DFT results

- ZnSe: r²SCAN+rVV10 (remark: doubtful: it includes the strain energy of another functional's geometry) formation energy per atom -0.82 eV atom⁻¹; vs lab value: formation enthalpy = -38 kcal/mol (298 K)
- TiMoN2 (C2/m): PET-MAD-S 1.6 (machine-learned potential) formation energy per atom -1.15 eV atom⁻¹
- Pb4Hg4S7Se (Cm): PET-OMat-S (machine-learned potential) formation energy per atom -0.25 eV atom⁻¹
- HfRuSe4 (P4/mmm): GGA-PBE formation energy per atom -0.47 eV atom⁻¹